## anti-ThCr2Si2-type La2BiO2, Se_O center, substitution level 1/10
MS1 results
remark: doubtful: it includes the strain energy of another functional's geometry
substitution energy: 5.5 eV

## trigonal Hf2TaC2N(11-20) surface in #156, 8.0 Å thick layer
PBEsol results
density of states within about 0.2 eV of the Fermi level: 0.380 states/eV per atom

## rhombohedral Hf2Ti2Cr3N7 in #160
PBEsol results
density of states within about 0.4 eV of the Fermi level: 0.330 states/eV per atom
spin polarisation near the Fermi level: -21.12 %
largest spin moment on one atom: 1.993 μB

## Pd2Ag5 in C2/c
PET-OMat-S (machine-learned potential) results
bulk modulus: 106 GPa

## monoclinic ZnWO4 in #13, Fe_Zn center, substitution level 1/4
LDA results
remark: doubtful: it includes the strain energy of another functional's geometry
substitution energy: 1.6 eV

## tetragonal WIr(110) surface in #123, 11.7 Å thick layer
LDA results
calculated band gap: 0.0 eV

## VW in Pm-3m, neutral W vacancy, 32-atom cell, W-rich
LDA results
remark: doubtful: it includes the strain energy of another functional's geometry
formation energy: 4.2 eV

## tetragonal SrCuPtGe2 in #119
PET-OMAD-S (machine-learned potential) results
remark: without LO-TO splitting
highest zone-center phonon: 215 cm⁻¹

## orthorhombic MnCo2Ga8 in #65
r2SCAN results
magnetic moment: 0.2 μB per atom

## CoPtNi2Al4 in I4/mmm, neutral Pt-on-Ni antisite, 32-atom cell
LDA results
density of states within about 0.4 eV of the Fermi level: 0.550 states/eV per atom
spin polarisation near the Fermi level: -1.25 %
net spin moment of the cell: 0.373 μB
largest spin moment on one atom: 0.097 μB

## tetragonal IrNiSn4 in #123
MACE-MPA-0 (machine-learned potential) results
elastic constant C44: 22.71 GPa
Poisson's ratio (Hill average): 0.359
longitudinal speed of sound in a polycrystal: 3.650 km/s
transverse speed of sound in a polycrystal: 1.709 km/s
elastic Debye temperature: 206.6 K

## TiCu2 in P63/mmc, (10-10) surface, 8.3 Å film
HSE12 results
remark: doubtful: it includes the strain energy of another functional's geometry
surface energy: 1.6 J/m²

## orthorhombic Zr4Co(010) surface in #72, 6.3 Å thick layer
EAM (force field) results
surface energy: 1.4 J/m²

## La2Ni2Ga in P4/mbm, (100) surface, 10.8 Å film
r2SCAN results
mean distance to the nearest neighbour: 2.632 Å
distance between the film's outermost nuclei: 10.19 Å
shortest distance between two atoms: 2.421 Å

## Sn6GeSi5 in P3m1, neutral Sn vacancy (site 4 of 6), 36-atom cell, from the pure elements
MACE-MPA-0 (machine-learned potential) results
formation energy: 0.2 eV

## Cu2Sb-type MnAlGe, Co_Al center, substitution level 1/8
PBEsol results
substitution energy: 0.7 eV

## trigonal CdZn2S3 in #157, As_S center (next to 2 Cd and 2 Zn), substitution level 1/18
TM results
net spin moment of the cell: 1 μB
largest spin moment on one atom: 0.238 μB

## PtPdSi2 in P21/m, (010) surface, 5.3 Å film
r²SCAN+rVV10 results
remark: doubtful: it includes the strain energy of another functional's geometry
surface energy: 1.8 J/m²

## Ni3Au2Zn3 in P-4m2
r2SCAN results
formation energy: -0.1 eV per atom

## Ti3InN in Pm-3m, Ca substituting for In, 1 in 8
MS0 results
remark: doubtful: the moment doesn't fit the electron count, so bands are partly filled on this k-mesh
net spin moment of the cell: 2.879 μB
largest spin moment on one atom: 0.231 μB

## La2PdCu3Al4 in P-4m2, neutral La-on-Cu antisite (4-fold site), 40-atom cell
HSE06 results
density of states within about 0.4 eV of the Fermi level: 0.498 states/eV per atom

## orthorhombic PbO2 in #62, Hf_Pb center, substitution level 1/8
PBEsol results
substitution energy: -7.7 eV

## orthorhombic TiIrRhAl in #44
r2SCAN results
elastic Debye temperature: 454.3 K

## tetragonal YZnSn2 in #129
HSE06 results
density of states within about 0.2 eV of the Fermi level: 0.338 states/eV per atom

## rhombohedral Ni6ZnGa8(0001) surface in #148, 9.7 Å thick layer
HSE06 results
density of states within about 0.2 eV of the Fermi level: 0.240 states/eV per atom

## hexagonal WRh3 in #194, Sn_W center, substitution level 1/6
HSE06 results
density of states within about 0.4 eV of the Fermi level: 0.519 states/eV per atom

## trigonal Mg6IrPd2 in #164, V_Mg^0 center (next to 3 Ir, 7 Mg and 4 Pd), pure-element reservoirs, 36-atom supercell
r2SCAN results
remark: doubtful
formation energy: 0.1 eV

## rhombohedral Hf3Ti4N7 in #166
HSE06 results
density of states within about 0.4 eV of the Fermi level: 0.297 states/eV per atom

## orthorhombic BaO3(010) surface in #41, 14.3 Å thick layer
r2SCAN results
electron affinity: 1.7 eV

## Ce2Ni2Sn in Immm, (010) surface, 11.5 Å film
r2SCAN results
density of states within about 0.2 eV of the Fermi level: 1.085 states/eV per atom
spin polarisation near the Fermi level: 65.17 %
largest spin moment on one atom: 0.960 μB

## monoclinic Pb12S10TeSe in #12
PBEsol results
volume: 27 Å³ per atom

## VSn in I4/mmm, (001) surface, 22.3 Å film
rSCAN results
remark: doubtful: it includes the strain energy of another functional's geometry
surface energy: 0.6 J/m²